Simulation summary

With r2SCAN+rVV10, we obtain for a vacuum-separated Hf0.5Zr0.5O2 (001) slab containing 8 cation planes and constructed from the tetragonal structure (space group P42/nmc) (3.6 x 3.6 x 5.2 Å reference cell for hkl, interleaved Hf and Zr planes, top and bottom surfaces each with 2 H2O adsorbed per 26 Å² cell) (remark: not checked against measurements; it may have no barrier to the lower form; sensitive to the arrangement of H; only metastable; the k-mesh can miss a band edge) a depth of the valence band maximum below the higher of the two surface vacuum levels of 5.97 eV, an IE (lower-E_vac face) of 5.14 eV, an EA (higher-vacuum-level surface) of 1.45 eV, an EA (lower-vacuum-level face) of 0.62 eV and a theoretical electronic band gap (counting any surface states) of 4.5 eV.